Simulation summary

amorphous SiO2 with 4.1 F per nm², etch step (*O)SiF3 + HF(g) + H2O(g) → *OH + H2O(g) + SiF4(g) (HF breaking the last Si-O back bond, with H2O as the proton's relay; once the site has reacted with 2 HF), at the Si that starts bonded to F at 1.56, F at 1.57, F at 1.57 and O at 1.60 Å, whose 1.60 Å bond breaks, 1.45 nm² cell by r²SCAN+rVV10 (remark: one edge is a state of the slab's back; one patch of a glass that a learned potential made; one site of one small amorphous model; the surface is metastable, as it has a lower form) -> vacuum-aligned HOMO level of the starting slab -8.70 eV, E_LUMO − E_vac of the slab before reaction -2.14 eV, highest occupied energy level of the slab relative to vacuum after the reaction step and removal of any gaseous product -8.74 eV, lowest unoccupied energy level of the slab relative to vacuum after the reaction step and removal of any gaseous product -2.34 eV
chlorine-passivated Si0.5Ge0.5(100)-2×1 surface with a single Cl bonded to every dimer atom, etch step (*Ge)GeCl3 + H(g) → *Ge• + GeHCl3(g) (H• breaking the last Ge-Ge back bond; once the site has reacted with 2 Cl2), at a site with one Ge that starts bonded to Cl at 2.17, Cl at 2.17, Cl at 2.19 and Ge at 2.57 Å, whose 2.57 Å bond breaks, 1.22 nm² cell by r²SCAN+rVV10 (remark: includes the strain of a crowded layer; its k-points omit Γ, so the gap may be too wide; one random arrangement of the alloy) -> vacuum-aligned HOMO level of the starting slab -6.58 eV, E_LUMO − E_vac of the slab before reaction -5.00 eV